indium antimonate (Cmmm, orthorhombic) by DD-RSH-CAM with spin-orbit coupling -> calculated bandgap difference (lowest direct − fundamental, DD-RSH-CAM) 0.00 eV
rhombohedral potassium iodate (R3m, rhombohedral) by DD-RSH-CAM with spin-orbit coupling -> calculated bandgap difference (lowest direct − fundamental, DD-RSH-CAM) 0.00 eV
2H-lead iodide by DD-RSH-CAM with spin-orbit coupling -> calculated bandgap difference (lowest direct − fundamental, DD-RSH-CAM) 0.00 eV
LiSnBr3 (R3c, rhombohedral) by DD-RSH-CAM with spin-orbit coupling -> calculated bandgap difference (lowest direct − fundamental, DD-RSH-CAM) 0.03 eV